Simulation summary

the reaction Ir(C2H4)2(acac)* → Ir(C2H4)2* + acac* on Ir(111) precovered with 11.2 Al per nm² (1.61 nm² cell, acac: acetylacetonate) was studied in harmonic transition-state theory on optB88-vdW//rev-vdW-DF2 (remark: the same calculation in rev-vdW-DF2 missed its lab check on clean surfaces' barriers; the surface itself rearranges; an adsorbed state may be short-lived; the search may have missed a lower arrangement of the layer; DFT didn't follow the whole path; may be too fast, as any rise to the separated fragments isn't counted), where its lg(k_fwd/s⁻¹) at 200 °C equals 8.4, its lg(k_fwd/s⁻¹) at 300 °C equals 9.3 and its lg(k_fwd/s⁻¹) at 400 °C equals 9.9.
A substitutional Hg impurity at the Sn site in rutile SnO2 in P42/mnm, tetragonal (spin state with total moment 1 μB for defect charge +1 and 2 μB for defect charge 0) was studied in HISS (remark: such values missed their lab check), where its vertical emission energy for radiative electron capture at charge state +1 equals 1.98 eV, its vertical defect-to-conduction-band transition energy, initial charge 0 equals 4.02 eV and its vertical photoionization energy for hole emission from charge state +1 equals 2.07 eV.
Within r2SCAN meta-GGA, an extra Cl atom in amorphous Ir45Ta55 (mean over cells) (remark: not checked against measurements; an unconverged hop may be higher; a learned potential made the glass) is found to have a zero-point shift in the permeation activation energy relative to Cl2(g) of 0.03 eV.
Within TASK, an O vacancy with added H near the interface of amorphous ZrO2 on amorphous Al2O3 (5.2 Å into the amorphous Al2O3 from interface 1) (remark: one site in one model; one charge is only metastable; includes a wider rearrangement of the stack; the same calculation in HSE06 missed its lab check) is found to have a Fermi level above the amorphous ZrO2 VBM at which charge states +1 and 0 have equal formation energy of 4.72 eV.
Within r2SCAN+rVV10, a shorted capacitor of tetragonal (P4mm) PbZr0.5Ti0.5O3 (001) between V(001) electrodes (16 cation planes thick, ending in (Zr,Ti)O2 below and PbO above, ordered alloy, bcc V strained to fit the film, single domain, polarized away from the top interface, planes counted from the interface that the polarization points away from) (remark: not checked against measurements; the electrode is strained by up to 5.3%; an interface reacted) is found to have a layer-averaged cation Bader charge (cation layer 7) of 1.40 e, a layer-averaged cation Bader charge (cation layer 8) of 2.47 e, a layer-averaged cation Bader charge (cation layer 9) of 1.40 e, a layer-averaged cation Bader charge (cation layer 10) of 2.46 e, a layer-averaged cation Bader charge (cation layer 11) of 1.40 e and a layer-averaged cation Bader charge (cation layer 12) of 2.47 e.
The reaction Ga-O + HF → Ga-F + H-O of one molecule with one Ga-O bond in Ga2O3 in the amorphous state (one scissile bond of 1.79 Å selected for a low-lying transition state, with 4 O around the target Ga and 2 Ga around the leaving O, whose other bond is at 103° to it) was studied in PBE0-D3(BJ) on r2SCAN+rVV10 geometries (remark: a learned potential made the glass; the molecule falls apart with next to no barrier; the attacked bond doesn't fully break), where its calculated zone-center band gap of the reacted supercell equals 4.46 eV.
Within r2SCAN on HSE06 geometries, C on O's site next to Y on Al's site in α-Al2O3 in R-3c (charge -1, spin 1/2, about C1 symmetry, nucleus: Y with 5 O at 2.07 to 2.29 Å and 1 C at 2.20 Å, part of the defect, 2.2 Å from the atom with the most spin) is found to have a spin density integrated over the atom's Voronoi cell of 0.070 electrons.
The reaction Y(NMe2)2* + F* → Y vacancy + YF(NMe2)2(g) at a top Y atom (originally bonded to 3 O and 3 F) on Y2O3(111) (bixbyite, Ia-3, fluorinated surface, 3.1 F/nm²) (A = 1.94 nm² per surface cell) was studied in rev-vdW-DF2//r2SCAN+rVV10 (remark: not checked against measurements; a state may be metastable), where its desorption energy of the volatile etch product equals 6.52 eV.
An interstitial Na atom in rhombohedral Bi3SbTe6 in R-3m, rhombohedral (ordered phase of the alloy) was studied in HSE06 hybrid DFT (remark: a lower state may be missing; this method missed its lab check), where its maximum stable charge state equals 1 e and its lowest stable charge state q equals 0.00 e.
Within PBE0-D3(BJ) on r2SCAN+rVV10 geometries, the reaction Ge-O + HBr → Ge-Br + H-O of one molecule with one Ge-O bond in GeO2 in the amorphous state (single site chosen for a low-energy product: bond length 1.74 Å, Ge under attack with 4 O neighbors, departing O with 2 Ge neighbors and a bond angle of 136°) (remark: a learned potential made the glass; the attacked bond doesn't fully break) is found to have a calculated Γ-point band gap of the cell at the transition state of 3.95 eV and a calculated zone-center band gap of the reacted supercell of 4.95 eV.
An O atom (bonded to 3 Ga; 3.36 Å from the defect) at interstitial H (charge -1; as a hydroxyl; nearest metals Zn at 2.3 Å, Ga at 2.3 Å, Ga at 2.4 Å, Ga at 2.7 Å and Ga at 3.0 Å) in amorphous Ga-Zn oxide (Ga:Zn = 5:1) was studied in r2SCAN meta-GGA (remark: such values missed their lab check; a learned potential made the glass; metals trap two of the electrons; includes a lasting rearrangement of the glass), where its ¹⁷O quadrupolar coupling constant C_Q equals 5.57 MHz and its asymmetry η_Q of the quadrupole coupling tensor equals 0.35.
Within rev-vdW-DF2, the Si/Ti-terminated (131) surface of C54-structured TiSi2 containing one Hf-on-Si point defect at a depth of 2.8 Å (lattice parameters a < b < c) (remark: this method missed its lab check on pure metals) is found to have a substitutional energy of Hf at the Si site (μ_Hf and μ_Si from the pure solids) of 1.03 eV and an energy of segregation from the corresponding site 4.6 Å deep to this site (negative if favorable) of -0.16 eV.